Computed values

crystal, symmetry, system, theory, remark, hole effective mass (harmonic mean over directions) [m_e]
Cl₂OZn₂, Fddd, uniaxial strain ε = +1% along [001], DFT (PBEsol), doubtful, 1.242